{"formula": "Cd4Mg3ZnO8", "sg": "P1", "xc": "r²SCAN", "remark": "doubtful", "hole effective mass mh* harmonically averaged over directions [m_e]": 0.753}
{"formula": "Mg2NH", "sg": "Fd-3m, no. 227", "xc": "mBJ", "remark": "doubtful", "hole effective mass mh* harmonically averaged over directions [m_e]": 1.303}
{"formula": "LaY3Hf3ZrO14", "sg": "R-3m", "xc": "r²SCAN", "remark": "doubtful", "hole effective mass mh* harmonically averaged over directions [m_e]": 0.796}
{"formula": "PtSnHfSe6", "sg": "R3, no. 146", "case": "atomically thin sheet, 1 layer thick", "xc": "r²SCAN+D3(BJ)", "hole effective mass mh* harmonically averaged over directions [m_e]": 0.354}
{"formula": "CsKAs3", "sg": "Fmmm", "xc": "r²SCAN", "hole effective mass mh* harmonically averaged over directions [m_e]": 0.511}
{"formula": "AgCuSb2S4", "sg": "Pmn21, no. 31", "xc": "HSE", "hole effective mass mh* harmonically averaged over directions [m_e]": 1.272, "energy of mixing ΔE_mix (reference states: CuSbS2 and AgSbS2, both in space group Pnma) [meV/atom]": 7.405}
{"formula": "ordered ZnSe0.5Te0.5", "sg": "I-42d, no. 122", "xc": "GGA-PBEsol", "hole effective mass mh* harmonically averaged over directions [m_e]": 0.220, "G_VRH [GPa]": 26.16, "Young's modulus (Voigt–Reuss–Hill average) [GPa]": 68.14, "elastic stiffness constant C11 [GPa]": 79.64, "elastic stiffness constant C12 [GPa]": 46.23, "elastic stiffness constant C13 [GPa]": 46.51}
{"formula": "ZrMgLi2SeS3", "sg": "Pm, no. 6", "xc": "HSE", "hole effective mass mh* harmonically averaged over directions [m_e]": 0.659}